Simulation summary

ThTiO4 (space group No. 88) was studied in r²SCAN, where its magnetic moment per atom equals 0.00 μB/atom.
Y3RuO (space group No. 62) was studied in r²SCAN, where its calculated density equals 6.30 g/cm³, its decomposition energy (negative if stable) equals 19 meV per atom, its atomization energy per atom equals 5.79 eV per atom and its D(EF) equals 0.42 per eV per atom.
ZnHfN2 (space group No. 26) was studied in GGA-PBEsol, where its maximum longitudinal piezoelectric constant e33 equals 1.77 C/m2, its maximum longitudinal piezoelectric coefficient d33 equals 29.4 pC/N, its maximum longitudinal piezoelectric voltage coefficient equals 160.3 mV m/N, its highest piezoelectric charge constant in shear equals 35.7 pC/N, its hydrostatic piezoelectric charge coefficient equals 6.4 pC/N and its largest squared coupling factor of the longitudinal thickness mode equals 13.8 %.
Within r²SCAN+U, Ag4Mn3O8 (space group No. 92) is found to have a calculated density of 6.71 g/cm³ and a decomposition energy (negative if stable) of -29 meV per atom.